## tantalum borate (I4₁/amd)
MPB, on r²SCAN with the gap of HSE06 results
min. pitch of two adjacent waveguides operating at 633 nm: 976 nm

## GaAl₃O₆ (R-3)
r²SCAN results
ΔE_f: -2.99 eV atom⁻¹

## Ba₃V₄O₁₃ (C2/c)
r²SCANh results
theoretical band gap: 4.33 eV

## Cu2HgSiS4 (Pmn21)
ensemble Monte Carlo (on r²SCAN's valleys corrected by HSE06) results
percentage fall in electron velocity from its maximum on doubling the field: 22 %
peak electron drift velocity: 1.39 10⁷ cm/s
field E at which electron v_d reaches 90% of v_max: 37 kV/cm
μ_e along the field (Monte Carlo): 450 cm² V⁻¹ s⁻¹
field E_peak of maximum electron drift velocity: 53 kV/cm
electron ⟨E⟩ at 100 kV/cm: 0.421 eV